[rVV10] tetragonal Ni₅GeS₂ [I4/mmm, no. 139], 2D sheet, 1 monolayer: density of states N(E) averaged over approximately EF ± 0.2 eV = 0.696 states/eV per atom
[r2SCAN+SOC] hexagonal intermetallic Ti₃Ir₂Zn₃(101̄0) surface [P6̄2m, no. 189], 12.0 Å thin film: density of states N(E) averaged over approximately EF ± 0.2 eV = 0.722 states/eV per atom